DFT results

Within HSE06 with spin-orbit coupling, wurtzite zinc oxide in P6₃mc is found to have a conduction-band density of states mass m_d* on the n-type side of 0.26 m_e and a computed minimum direct gap minus fundamental gap of 0.00 eV.
4Ha-niobium diselenide was studied in Meep, on r²SCAN+rVV10, where its wire-grid PER at 365 nm equals 17.8 dB and its wire grid polarizer transmission (365 nm) equals 72 %.
Within r²SCAN+U, Bi2FeGaO6 in P1 (remark: without scattering by spins) is found to have a κ_L along a at 300 K (BTE, r2SCAN+U) of 1.87 W m⁻¹ K⁻¹, a b-axis lattice thermal conductivity κ_l at T = 300 K from Boltzmann transport theory at the r²SCAN+U level of 1.77 W m⁻¹ K⁻¹, a phonon thermal conductivity in the c direction at 300 K from the BTE with r2SCAN+U force constants of 1.73 W m⁻¹ K⁻¹, a phonon thermal conductivity κ_ph in the direction where it is highest, from the Boltzmann equation with r2SCAN+U at 300 K of 2.68 W m⁻¹ K⁻¹ and a κ_l,avg (300 K, isotopically pure, BTE, r²SCAN+U) of 1.92 W m⁻¹ K⁻¹.
an AlCuHg₂S₄(001) slab in I4̄2m was studied in r2SCAN, where its ionization potential (IP) equals 5.12 eV.
an As₃GeS₆(011̄8) slab in R3 was studied in r²SCAN+rVV10, where its surface formation energy equals 0.23 J m-2.
Nb8TlC4 in C2/m was studied in r2SCAN, where its resistivity ρ at 300 K equals 66.1 μΩ cm.
Bi₆O₁₂Se in R3̄ was studied in HSE06, where its computed band gap E_g equals 2.95 eV.
Within r²SCAN+U, O₈Si₂V₃ in Pc is found to have a phonon mean free path at 50% cumulative lattice thermal conductivity at 300 K (BTE, r2SCAN+U) of 87.2 nm and a Γ_4ph/Γ_total of heat-carrying phonons at 300 K (r2SCAN+U, BTE) of 2.0 %.
Within rev-vdW-DF2, ClHNPr in Pnma is found to have a formation energy per atom of -1.48 eV per atom.
Within r2SCAN, HfMoO4 in C2/m (temperature: 600) (remark: without scattering by electrons) is found to have a lattice contribution to the thermal conductivity at 600 K, maximized over direction (Boltzmann equation, r2SCAN functional) of 4.42 W m⁻¹ K⁻¹, a direction-averaged phonon thermal conductivity of the isotopically pure crystal at 600 K from the Boltzmann transport equation with r2SCAN of 3.45 W m⁻¹ K⁻¹, a κ_lat along the a axis at 600 K from the phonon Boltzmann equation in r2SCAN of 3.30 W m⁻¹ K⁻¹, a b-axis κ_l at T = 600 K obtained by solving the BTE with the r²SCAN functional of 3.60 W m⁻¹ K⁻¹ and a lattice thermal conductivity along the c axis at 600 K (BTE, r2SCAN) of 3.24 W m⁻¹ K⁻¹.
a CeO₈Th₃(101̄4) slab in R3̄m was studied in r2SCAN, where its ionization potential (IP) equals 6.18 eV.
Within PBEsol, GaPdY in Pnma is found to have a magnetization M of 0.00 μB/atom.
Co₃F₁₂Na₅ in P6̄2m was studied in r²SCAN+U, where its volume equals 11.9 Å^3/atom.
Within r2SCAN, CuLa₂Ni₄Sb₃ in P4̄m2 is found to have a calculated density of 8.17 g/cm³, an energy relative to the most stable decomposition products of 17 meV atom⁻¹, a cohesive energy of the solid of 4.46 eV per atom and a N(E_F) of 0.46 per eV per atom.
Pd8In2Sb in P4/mmm was studied in r2SCAN, where its volume equals 16.8 Å^3/atom.
Within HSE06, AlInTe₄Zn in I4̄ is found to have a computed direct gap E_g^dir of 1.91 eV.
Within r2SCAN, Ag₂GeMnTe₄ in I4̄2m is found to have a magnetization M of 0.00 μB/atom.
AsBi₃Ga₄ in I4̄2m was studied in r²SCAN+rVV10, where its calculated density equals 7.02 g/cm³, its cohesive energy of the solid equals 2.93 eV per atom and its N(E_F) equals 0.01 per eV per atom.
The (331) surface of Fe5Ir in Cmmm was studied in r2SCAN, where its surface formation energy equals 2.68 J m-2.
Within r2SCAN, C₂SiTi₄ in Cmcm is found to have a compression modulus of 166 GPa.
P₃Sr in C2/m was studied in r2SCAN, where its calculated density equals 3.34 g/cm³, its energy relative to the most stable decomposition products equals -34 meV atom⁻¹ and its cohesive energy of the solid equals 3.77 eV per atom.
Cu₅Ge in R32 was studied in r2SCAN, where its calculated density equals 9.00 g/cm³, its energy relative to the most stable decomposition products equals 9 meV atom⁻¹, its cohesive energy of the solid equals 3.88 eV per atom and its N(E_F) equals 0.29 per eV per atom.
Within r2SCAN, the (112) surface of Ca3MoO6 in P21/c is found to have an ionization potential (IP) of 5.68 eV.
Within r²SCAN+rVV10, an As₆Ca₅Ga₂(110) slab in Pbam (alternate slab termination) (remark: may be polar) is found to have a surface formation energy of 0.92 J m-2.